Calculated properties

Formula  Symmetry  Functional  Remark  Excess enthalpy over a mechanical mixture of Pmm2 ZrW2MoS8 and Pmm2 ZrW2MoSe8 [meV per atom]
ZrW2MoSe5S3  #6  optB88-vdW  doubtful: it includes the strain energy of another functional's geometry  9.130